Simulation summary

r²SCAN gives Pu2Ir3Ga (R-3m) a mass per unit volume of 17.47 g/cm^3, a ΔE vs. competing phases of -28 meV/atom, a cohesive energy of 5.89 eV atom⁻¹ and a density of states at the Fermi energy of 1.30 per eV per atom.